Computed values

One impact of a neutral 50 eV Ar atom on fluorinated monoclinic HfO2(-111), with 18.3 F per nm², after adding 6.1 HF per nm² (at normal incidence, lateral offsets 1.12 Å from H (2.2 Å down from the top) and 0.58 Å from O (2.9 Å down from the top), surface at 0 K, at F_max on the projectile) was studied in r²SCAN+rVV10 on r²SCAN geometries (remark: not checked against measurements; one trajectory, not a mean), where its potential energy U, with U = 0 for the slab at rest and the projectile infinitely far away equals 16.06 eV.